Fe6AlGe (P-6m2) by HISS (remark: doubtful: the cells may be in different spin or electronic states, so their differences needn't come from the stated change) => density of states within about 0.4 eV of the Fermi level 0.302 states/eV per atom, spin polarisation near the Fermi level -23.96 %, largest spin moment on one atom 3.048 μB
tetragonal TiRhPtZn (#119), Mn(Rh), dopant: Mn, 12.5% by vdW-DF2 => density of states within about 0.4 eV of the Fermi level 0.450 states/eV per atom, spin polarisation near the Fermi level -13.90 %, net spin moment of the cell 1.422 μB, largest spin moment on one atom 2.157 μB
monoclinic Ba3SrAu4Sn4 (#12) by PET-MAD-S 1.6 (machine-learned potential) => energy of formation -0.80 eV/atom
M-type LuTaO4 (C2/c), Au substituting for Ta, 1 in 4 by DFT-LDA => calculated gap between filled and empty levels 1.506 eV